Computed values

## Ir (iridium) (space group Fm3̄m), freestanding 0.27-nm-thick (110)-oriented thin film, 2 monolayers, 300 K, transport along [11̄0]
RPBE on rescaled r2SCAN geometries results
remark: not checked against measurements
ballistic-limit G/W (chemical potential shift Δμ = -0.2 eV): 5.96 G₀/nm
ballistic-limit G/W (chemical potential shift Δμ = -0.1 eV): 6.13 G₀/nm
ballistic-limit G/W (chemical potential shift Δμ = +0.1 eV): 6.81 G₀/nm
ballistic-limit G/W (chemical potential shift Δμ = +0.2 eV): 7.11 G₀/nm